Computed values

PdNi3GeSi (P3m1), Zn substituting for Pd, substitution level 1/6; N12; density of electronic states g(E) within roughly 0.4 eV on either side of the Fermi level: 0.478 states/eV per atom